crystal; theory; result
garnet-type {Ca7Lu5}[Mg3Sc3Al2](Si10Al2)O48 doped with Ce; ΔSCF with PBEsol; optical emission energy 2.412 eV
garnet-type {Lu11Y1}[Sc8](Al12)O48 doped with Ce; VASP (LDA); "optical emission energy 2.654 eV; phonon-induced line width at 300 K 204 meV"